Within rev-vdW-DF2//r2SCAN+rVV10, the reaction [C2H3O2]* + HfCp(OMe)3 → OMe* + [C2H3O2]Hf(C5H5)(OMe)2 (HfCp(OMe)3 = (cyclopentadienyl)trimethoxohafnium) at a full inhibitor layer of acetic acid (bound by AcOH + OH* → C2H3O2* + H2O; 3.4 per nm²), less one molecule per cell, on amorphous SiO2 with 4.1 OH per nm² (1.45 nm² cell) (remark: not checked against measurements; one patch of a glass that a learned potential made; the slab has a lower form) is found to have a transition-state energy (relative to the separated reactants) of 0.17 eV, an activation barrier (from the adsorbed state) of 1.06 eV, a reaction energy (from the separated reactants to the adsorbed products) of -0.66 eV and a reaction energy (from the separated reactants to the separated products) of -0.35 eV.

Within rev-vdW-DF2//r2SCAN+rVV10, the reaction N-H* + WF6 → N-WF5* + HF at a full inhibitor layer of acetic acid (bound by AcOH + NH2* → C2H3O2* + NH3; 4.3 per nm²) on amorphous Si3N4 with 4.3×10¹⁴ cm⁻² NH2 and 4.3×10¹⁴ cm⁻² NH (1.16 nm² cell) (remark: not checked against measurements; its edge-sharing tetrahedra may be unusually reactive; one patch of a glass that a learned potential made; the slab has a lower form) is found to have a transition-state energy (relative to the separated reactants) of 0.92 eV, an activation barrier (from the adsorbed state) of 1.29 eV, a shift of the transition-state energy by the inhibitor (inhibited less uninhibited surface, each at its best site) of 1.24 eV, a reaction energy (from the separated reactants to the adsorbed products) of -0.33 eV and a reaction energy (from the separated reactants to the separated products) of 0.11 eV.

Within r2SCAN+rVV10, the reaction [CH2O3S]H* + RuO4 → [CH2O3S]ORuO2(OH)* at a full inhibitor layer of methanesulfonic acid (bound by MeSO3H → CH3SO3* + ½ H2; 5.7 per nm²) on bare Ru(0001) (1.57 nm² cell) (remark: not checked against measurements) is found to have a transition-state energy (relative to the separated reactants) of -0.32 eV and a reaction energy (from the separated reactants to the adsorbed products) of -1.99 eV.

Within r2SCAN+rVV10, the reaction Hf(OtBu)4 → Hf(OtBu)3* + OtBu* (Hf(OtBu)4 = tetrakis(tert-butoxo)hafnium) at a full inhibitor layer of butanal (bound by butanal → C4H7O* + ½ H2; 4.0 per nm²), less one molecule per cell, on W(110) (clean surface) (1.48 nm² cell) (remark: not checked against measurements; from a constrained structure, not a true saddle) is found to have a transition-state energy (relative to the separated reactants) of 1.67 eV, an activation barrier (from the adsorbed state) of 2.81 eV and a shift of the transition-state energy by the inhibitor (inhibited less uninhibited surface, each at its best site) of 4.58 eV.